[PBEsol on r²SCAN+rVV10 geometries] a shorted capacitor of polar (Pca21) ZrO2 (001) between Ti-ended TiN(111) electrodes, 8 cation planes thick, rock-salt TiN strained to fit the film, abrupt single-domain model, polarization counted from cubic fluorite, with 1 O removed for each outermost cation at its top interface, polarized away from the top interface (remark: not checked against measurements; includes any change in the interface's reconstruction): uncorrected ΔE_red (stoichiometric → reduced interface, vs. O2 at 0 K) = 5.32 eV per O removed
[RPBE on r²SCAN+rVV10 geometries] Mo/o-ZrO2/Mo stack in short circuit ((001)-oriented Pca2_1 film, (110)-oriented metal), 8 cation planes thick, bcc Mo strained to fit the film, abrupt single-domain model, polarization counted from cubic fluorite, with 1/2 O removed for each outermost cation at its top interface, polarized toward the top interface (remark: not checked against measurements; includes any change in the interface's reconstruction): uncorrected ΔE_red (stoichiometric → reduced interface, vs. O2 at 0 K) = 3.85 eV per O removed